Computed values

With PBE0-D3(BJ)/SMD//B3LYP-D4, we obtain for aqueous-phase scission of the zirconium–oxygen bond in ZrF₃-OZr(OH)₃ (a molecular model for ZrO₂) by H₂O₂ (whose oxygen–oxygen bond stays intact) (pathway with the entering group first bound to the metal, at 1 M etchant with 3 more explicit waters) (remark: this method missed its lab check; includes the metal's uptake of water; the metal may hold too few waters; forms with a further bridge, which can be much lower, were left out) a Gibbs free energy change at 25 °C on going from the separated reactants to transition state 4 (breaking of the Zr-O bond) of -47.2 kJ/mol.

With PBE0-D3(BJ)/SMD//B3LYP-D4, we obtain for the aqueous cleavage of the Si-N bond of SiF2-NH in the ring SiF2NH(SiH2NH)2 (a cluster model of silicon nitride) by water (helped by H3PO4) (3 further explicit waters, etchant at 1 mol/L, associative path) (remark: this method missed its lab check) a ΔG(isolated reactants → TS4 with 2 H transfers) at 25 °C of 19.5 kJ/mol, a relative Gibbs energy of intermediate 4 (adduct, 25 °C, separated reactants taken as zero) of -35.6 kJ/mol, a Gibbs energy of the fifth transition state relative to the separated reactants (Si-O breaks and 3 H transfers, 25 °C) of 36.2 kJ/mol, a G_rel of the 5th intermediate (adduct, T = 25 °C, referenced to separated reactants) of 15.3 kJ/mol, a ΔG(TS6) vs. separated reactants, H transfer, T = 25 °C of 18.0 kJ/mol and a G(Int6, adduct) − G(separated reactants) at 25 °C of 4.8 kJ/mol.

With LC-ωPBE-D3(BJ)/SMD//B3LYP-D4, we obtain for the aqueous cleavage of the Si-O bond of SiF3-OAl(OH)3⁻ (a cluster model of a silicate of Al) by F⁻ (1 M etchant, 3 more waters treated explicitly, associative channel) (remark: this method missed its lab check; continuum solvation is poor at so high a charge; includes the metal's uptake of water; the metal may hold too few waters; forms with a further bridge, which can be much lower, were left out) a Gibbs free energy change at 25 °C on going from the separated reactants to transition state 4 (breaking of the Si-O bond) of 49.0 kJ/mol and a relative free energy of the product complex (PC) at 25 °C, with the sum of the isolated reactants set to zero of 21.5 kJ/mol.

Calculations on the silicon nitride wet-etch step in which two HF molecules cleave the Si-N bond of the model cluster Si(NH₂)F₂-N(SiH₃)₂ in water (3 additional explicit water molecules, 1 M preassociated etchant, associative pathway) with PBE0-D3(BJ)/SMD//B3LYP-D4 (remark: this method missed its lab check) yield a Gibbs free energy change at 25 °C on going from the separated reactants to transition state 4 (breaking of the Si-N bond) of -60.8 kJ/mol and a relative free energy of the product complex (PC) at 25 °C, with the sum of the isolated reactants set to zero of -99.7 kJ/mol.

With ωB97M-V/C-PCM//B3LYP-D4, we obtain for HF₂⁻ attack on a SiF₃-OSiH₃ cluster representing SiO₂ with Si–O bond rupture in aqueous medium (1 M etchant, 6 more waters treated explicitly, associative channel) (remark: this method missed its lab check) a Gibbs free energy change at 25 °C on going from the separated reactants to transition state 4 (breaking of the Si-O bond) of -16.6 kJ/mol and a relative free energy of the product complex (PC) at 25 °C, with the sum of the isolated reactants set to zero of -21.6 kJ/mol.

With ωB97M-V/C-PCM//B3LYP-D4, we obtain for the aqueous cleavage of the Si-O bond of SiF-O at a corner of the prism Si6O9, on the edge between its two triangles, whose other corners bear H (a cluster model of SiO2) by acid hydrolysis with H3O⁺ (1 M etchant, 3 more waters treated explicitly, associative channel) (remark: this method missed its lab check; a structure keeps a stray imaginary mode; probably too high, as the hydronium must stay beside the bond) a Gibbs free energy change at 25 °C on going from the separated reactants to transition state 4 (breaking of the Si-O bond) of 110.8 kJ/mol.